## RhNbO₄ (space group No. 109)
WC results
computed band gap Eg: 0.71 eV

## HfTiNi2Si2 (space group R3m), (11-20) surface, 9.9 Å film
LDA results
computed band gap Eg: 0.00 eV

## Fe₄RhPt (space group No. 216), neutral O in an interstitial position, calculated in a cell of 24 atoms
LDA results
DOS within ~0.4 eV of EF: 1.133 states/eV per atom
spin polarization ratio near the Fermi energy: 13.96 %
net spin magnetization integrated over the cell: 40.03 Bohr magnetons
maximum spin magnetic moment on a single atom: 2.497 Bohr magnetons

## tetragonal strontium hafnate (space group No. 140), Hf-site Ta, 12.5% Ta-doped
HLE17 results
remark: doubtful
net spin magnetization integrated over the cell: 1.004 Bohr magnetons
maximum spin magnetic moment on a single atom: 0.575 Bohr magnetons

## InSb₂O₄Br (space group No. 123), neutral H in an interstitial position, 32-atom supercell, referenced to the pure elements
r2SCAN results
defect formation enthalpy ΔHf: 1.99 eV

## ordered In₀.₁₂₅Ga₀.₈₇₅P (space group No. 38), P-site As (site 3 of 4), 1/16 substitution
HSE06 results
computed width of the largest electronic gap close to EF: 2.172 eV
computed energy gap between occupied and unoccupied states: 2.172 eV

## AgBGeO4 (space group I-4), neutral Ge vacancy, 28-atom cell
LDA+SOC results
remark: doubtful: the moment doesn't fit the electron count, so bands are partly filled on this k-mesh
net spin magnetization integrated over the cell: 2.646 Bohr magnetons
maximum spin magnetic moment on a single atom: 0.351 Bohr magnetons
largest single-atom μ_orb (magnitude): 0.077 Bohr magnetons

## In5P4As (space group R-3m), (11-20) surface, 3.9 Å film
HISS results
remark: doubtful: it includes the strain energy of another functional's geometry
E_surf: 0.45 J/m²

## yttrium orthovanadate (space group No. 141), vanadium-site Cr, 1/8 substitution
DSH results
remark: doubtful
computed width of the largest electronic gap close to EF: 4.745 eV
experimental value: undoped YVO4 (I41/amd): band gap = 3.5 eV (host of activated phosphor)

## PdAu₂Sn₄ (space group No. 12), (010)-oriented surface, 10.4 Å thick film
PBEsol results
vacuum work function: 4.50 eV

## Hg2SrZnO4 (space group P2/m)
HSE06 results
average electron effective mass: 0.51 m_e

## AgAu₃Sn (space group No. 15), (010)-oriented surface, 14.8 Å thick film
HSE06 results
vacuum work function: 4.75 eV

## 6H-zinc sulfide, Zn-site Sc (site 2 of 3), 1/18 substitution
PBEsol results
remark: doubtful: the moment doesn't fit the electron count, so bands are partly filled on this k-mesh
net spin magnetization integrated over the cell: 0.875 Bohr magnetons
maximum spin magnetic moment on a single atom: 0.501 Bohr magnetons

## MgZnSn₃O₈ (space group No. 8)
PBE0 results
computed width of the largest electronic gap close to EF: 4.486 eV
computed energy gap between occupied and unoccupied states: 4.486 eV

## BaMg₂AgGe (space group No. 107), Ge-site Si, 1/5 substitution
HSE06 results
DOS within ~0.4 eV of EF: 0.364 states/eV per atom

## Y3AsS2 (space group Immm), (100) surface, 3.9 Å film
r2SCAN results
DOS within ~0.2 eV of EF: 0.822 states/eV per atom